Calculated properties

## 4H-silicon carbide, silicon vacancy complexed with carbon-site fluorine, 4H polytype, charge +1, spin 1, on the hexagonal site of Si and the quasi-cubic site of C, about Cs symmetry, nucleus: C with 4 Si at 1.88 to 1.90 Å, 2.98 Å from the atom with the most spin, mean of 4 alike
r2SCAN on HSE06 geometries results
integrated spin magnetization in the atom's Voronoi volume: 0.030 electrons

## β-silicon nitride, interstitial silicon, charge -1, spin 1/2, about Cs symmetry, nucleus: Si with 4 N at 1.83 to 1.84 Å and 1 Si at 2.28 Å, 2.28 Å from the atom with the most spin
r2SCAN on HSE06 geometries results
integrated spin magnetization in the atom's Voronoi volume: -0.004 electrons

## silicon, interstitial carbon atom complexed with a substitutional platinum dopant, charge +1, spin 1/2, about Cs symmetry, nucleus: Si with 4 Si at 2.34 to 2.37 Å, 3.43 Å from the atom with the most spin, mean of 2 alike
r2SCAN on HSE06 geometries results
integrated spin magnetization in the atom's Voronoi volume: 0.029 electrons

## monoclinic hafnium oxide (space group P2$_1$/c, No. 14), hafnium-site gold, charge -2, spin 1/2, about C1 symmetry, nucleus: Au with 4 O at 2.06 to 2.23 Å, part of the defect and with the most spin
HSE06 results
integrated spin magnetization in the atom's Voronoi volume: 0.553 electrons
PAW-sphere s spin population of the atom: -0.015 electrons
p-orbital spin population in the atom's PAW sphere: -0.003 electrons
atomic d spin population ρ$_d$ (PAW sphere): 0.569 electrons